Calculated properties

Within rev-vdW-DF2, TiNb3Ga4 in Pmm2 is found to have a density of states within about 0.2 eV of the Fermi level of 0.411 states/eV per atom.
ZrTe2 in P63mc was studied in r2SCAN+D3(BJ), where its density of states within about 0.2 eV of the Fermi level equals 0.251 states/eV per atom.
Zr5Se4 in I4/m was studied in TM, where its density of states within about 0.2 eV of the Fermi level equals 0.638 states/eV per atom.
RuAg6Pd2 in Immm (fixed RuPd2Pt6 cell) was studied in GAM (remark: doubtful), where its density of states within about 0.2 eV of the Fermi level equals 0.736 states/eV per atom and its largest spin moment on one atom equals 1.789 μB.
Within PBEsol, B2 RuGa in Pm-3m (+0.75% (001) biaxial strain) is found to have a density of states within about 0.2 eV of the Fermi level of 0.879 states/eV per atom, a mean Fermi velocity of 4.895 10⁵ m/s, an energy relative to the unstrained cell of 1.348 meV/atom and a mean in-plane stress, positive in tension of 2.330 GPa.
Within r²SCAN, NiFe3O6 in Cmmm is found to have a density of states within about 0.2 eV of the Fermi level of 0.177 states/eV per atom, a spin polarisation near the Fermi level of -32.92 % and a largest spin moment on one atom of 3.911 μB.
PdAu3Sn6 in P3m1 (-2.4% (0001) biaxial strain) was studied in TASK (remark: doubtful: the average over energy may be far from the value at the Fermi level itself, and can even change the other way), where its density of states within about 0.2 eV of the Fermi level equals 0.380 states/eV per atom.
In3GaAs4 in I4/mmm (pressure: 1.5 GPa) was studied in r2SCAN+D3(BJ), where its density of states within about 0.2 eV of the Fermi level equals 0.524 states/eV per atom.
Hf2TiN in Cmmm was studied in HSE12s, where its density of states within about 0.2 eV of the Fermi level equals 0.417 states/eV per atom and its mean Fermi velocity equals 4.290 10⁵ m/s.
Within AM05, Nb7Mo in P4/mmm is found to have a density of states within about 0.2 eV of the Fermi level of 1.238 states/eV per atom.
Hf4N3 in R-3m (+1.5% (0001) biaxial strain) was studied in r²SCAN, where its density of states within about 0.2 eV of the Fermi level equals 0.301 states/eV per atom, its energy relative to the unstrained cell equals 8.759 meV/atom and its mean in-plane stress, positive in tension equals 7.223 GPa.
ZrNbGe in P4/nmm was studied in HSE12, where its density of states within about 0.2 eV of the Fermi level equals 0.290 states/eV per atom.
Ta2NbIr3Ga3 in Amm2 was studied in r²SCAN, where its density of states within about 0.2 eV of the Fermi level equals 0.353 states/eV per atom.
Within PBEsol, Gd3SnN in Pm-3m is found to have a density of states within about 0.2 eV of the Fermi level of 0.931 states/eV per atom, a spin polarisation near the Fermi level of -40.41 % and a largest spin moment on one atom of 6.817 μB.
TaPt2S4Te2 in C2/m (+1.5% biaxial strain in the (001) plane) was studied in r²SCAN, where its density of states within about 0.2 eV of the Fermi level equals 0.543 states/eV per atom, its energy relative to the unstrained cell equals 4.171 meV/atom and its mean in-plane stress, positive in tension equals 1.967 GPa.
Within LDA, BaRuPF in P4/nmm is found to have a density of states within about 0.2 eV of the Fermi level of 0.305 states/eV per atom.
UNi4In in F-43m was studied in HSE06, where its density of states within about 0.2 eV of the Fermi level equals 0.475 states/eV per atom, its spin polarisation near the Fermi level equals -7.40 % and its largest spin moment on one atom equals 1.868 μB.
TiCuAl2 in P4/mmm (fixed TiPtAl2 cell) was studied in M06-SX, where its density of states within about 0.2 eV of the Fermi level equals 0.269 states/eV per atom and its mean Fermi velocity equals 7.232 10⁵ m/s.
RuFe2ZnC in P4/mmm was studied in r²SCAN, where its density of states within about 0.2 eV of the Fermi level equals 0.679 states/eV per atom, its spin polarisation near the Fermi level equals -47.61 % and its largest spin moment on one atom equals 2.432 μB.
Within r²SCAN, LaZn2GeO in Cmcm is found to have a density of states within about 0.2 eV of the Fermi level of 0.267 states/eV per atom.
Ti2TaMoCu2 in P4mm was studied in PBEsol, where its density of states within about 0.2 eV of the Fermi level equals 0.759 states/eV per atom.
Within HSE06, MgIrRhAl in F-43m (+2% (001) biaxial strain) is found to have a density of states within about 0.2 eV of the Fermi level of 0.210 states/eV per atom and a mean Fermi velocity of 11.44 10⁵ m/s.
Within GFN1-xTB (tight binding), zirconium monosulfide (ZrS) in P4/nmm is found to have a density of states within about 0.2 eV of the Fermi level of 3.742 states/eV per atom and a mean Fermi velocity of 0.787 10⁵ m/s.
Within WC, Fe4CoGa2 in R-3m is found to have a density of states within about 0.2 eV of the Fermi level of 0.788 states/eV per atom, a spin polarisation near the Fermi level of -16.88 % and a largest spin moment on one atom of 2.138 μB.